formula, space group, system, method, result
TaVO5, No. 107, keeping the TaNbO5 lattice, DFT-PBEsol, avg. NN distance r_NN 1.865 Å; average V-site bond length (5 nearest neighbors) 1.857 Å
CaCd2Sb2, No. 164, keeping the CaMg2Sb2 lattice, DFT-PBEsol, avg. NN distance r_NN 2.931 Å; average Cd-site bond length (4 nearest neighbors) 2.887 Å
TiHfNbN3, No. 156, keeping the TiTaNbN3 lattice, DFT-r2SCAN, avg. NN distance r_NN 2.154 Å; average Hf-site bond length (6 nearest neighbors) 2.191 Å
Sc3HfCu8, R3m, on the lattice of Sc3HfIr8, DFT-r2SCAN, avg. NN distance r_NN 2.693 Å; average Cu-site bond length (6 nearest neighbors) 2.601 Å